Computed values

Sr3Sc4O9 (R3) | a calculation of effective masses (r2SCAN on HSE06's structure, without spin-orbit coupling) | depth of the highest opposite-spin valence state below the valence band maximum 0.00 eV